First-principles data

Ti₃Cr₂ [R3̄m] (at the lattice parameters of Ti₃Mo₂) was studied in GGA-PBEsol, where its electronic DOS in a window of about ±0.2 eV centered on the Fermi energy equals 1.012 states/eV per atom. Within MS0, BaCaAuAg [F4̄3m] is found to have an electronic DOS in a window of about ±0.2 eV centered on the Fermi energy of 0.647 states/eV per atom and an average vF of 5.435 10⁵ m/s. TiRh₂Cu [P4/mmm] was studied in GGA-PBEsol, where its mean atomic volume equals 13.2 Å³ per atom. Within HSE03+SOC, WTiMo₂Te₈ [Pmm2] (remark: doubtful: the cell's symmetry or starting geometry may have kept it from a lower structure) is found to have an electronic DOS in a window of about ±0.4 eV centered on the Fermi energy of 0.351 states/eV per atom.